According to PET-OMat-S (machine-learned potential), Al2 Bi3 In1 in P3m1, No. 156 (remark: doubtful: it includes the strain energy of another functional's geometry) has a formation energy of 0.21 eV per atom.

According to PBE, a sheet of FeCoTe2 (+2.25% biaxial strain in its plane) (remark: doubtful) has a theoretical band gap of 0.00 eV.

According to RPBE, ScGa2AlO6 in Cm has an electron effective mass of 0.35 electron masses.

According to MACE-MPA-0 (machine-learned potential), Ba1 Ge1 O6 Sr1 Zr1 in F-43m, No. 216 has a lowest optical phonon at the zone centre (negative if imaginary) of 43.01 cm⁻¹.